First-principles data

- HfTa2MoW2C6 (space group Pm): PBEsol E_form -0.34 eV per atom
- TaSiC2 (space group P3m1): SevenNet-0 (machine-learned potential) E_form -0.15 eV per atom
- orthorhombic WCTe (space group No. 36), two-dimensional crystal, 1L nanosheet: PET-OMAD-S (machine-learned potential) (remark: doubtful: it includes the strain energy of another functional's geometry) E_form 0.44 eV per atom
- orthorhombic ReWMoTiS8 (space group No. 25): PBE+D3(BJ) E_form -0.91 eV per atom
- cubic Cd3Nb (space group No. 221): PET-OMat-S (machine-learned potential) E_form 0.13 eV per atom
- triclinic In2PO5 (space group No. 2): PBE (remark: doubtful: it includes the strain energy of another functional's geometry) E_form -1.79 eV per atom
- monoclinic Si6C3SnGe2 (space group No. 8): PET-OMat-S (machine-learned potential) E_form 0.35 eV per atom
- ThCr2Si2-type Pd2BaAs2 (space group No. 139): PBEsol E_form -0.79 eV per atom
- monoclinic Ca5Ba2 (space group No. 12): PBEsol E_form 0.03 eV per atom
- orthorhombic TiSn2SiO8 (space group No. 71): MS2 (remark: doubtful: it includes the strain energy of another functional's geometry) E_form -2.38 eV per atom
- rhombohedral BiSbS3 (space group No. 160): PET-OMat-S+D3(BJ) (machine-learned potential) E_form -0.40 eV per atom
- tetragonal ordered HfGe0.5Si0.5O4 (space group No. 82): LAK (remark: doubtful: it includes the strain energy of another functional's geometry) E_form -3.20 eV per atom
- AlInGa2O6 (space group Cm): LDA (remark: doubtful: it includes the strain energy of another functional's geometry) E_form -2.29 eV per atom
- orthorhombic ordered Sn0.5Si0.5O2 (space group No. 65): LDA (remark: doubtful: it includes the strain energy of another functional's geometry) E_form -2.31 eV per atom
- monoclinic PbHf2Si3N8 (space group No. 5): SCAN (remark: doubtful: it includes the strain energy of another functional's geometry) E_form -0.92 eV per atom
- orthorhombic Cs6Cl5Br (space group No. 65): PBEsol E_form -1.99 eV per atom